Simulation summary

With r2SCAN+rVV10, we obtain for NbNi (Pmma) (remark: the magnetic order is undecided) a net moment of 0.17 μB/atom.

With r2SCAN+rVV10, we obtain for Gd₃Pd₄Si₄(121) surface (Immm) a surface energy of 1.48 J/m2.

With the study of adsorption in HSE06 (starting from r2SCAN's structures), we obtain for Cd₂SnGeN₄(010) surface (Pmn2₁) an adsorption energy of CO by HSE06 of -0.54 eV.

With BEEF-vdW, on RPBE's structures, we obtain for the (001) surface of Ta2Se (P4/nmm) an adsorption energy of H by BEEF-vdW of 0.41 eV.

With QSGW with the vertex, we obtain for MgHgZn₂Se₄ (I4̄2m) a band gap by QSGW with the vertex of 2.53 eV and a least direct gap by QSGW with the vertex of 2.53 eV.

Calculations on Ba₂Cu₂Ga(0001) surface (R3̄m) with DFT (r2SCAN) (remark: on (0001), next to Ba) yield a barrier to splitting adsorbed H2 in r2SCAN of 0.06 eV, an energy of H2's fragments side by side in r2SCAN of -1.40 eV and a transition-state energy for splitting H2 in r2SCAN of -0.05 eV.

With DFT (r2SCAN), we obtain for FeGa₃₅N₃₆ (P3m1) an energy of formation of -0.63 eV/atom.

Calculations on Hf₂Ga (I4/mcm) with DFT (r2SCAN) yield a bulk modulus of 125 GPa.